Simulation summary

Q: What does r²SCAN give for Ba₃Sn₃Bi₄ in C2/m?
A: The formation enthalpy is -0.57 eV/atom.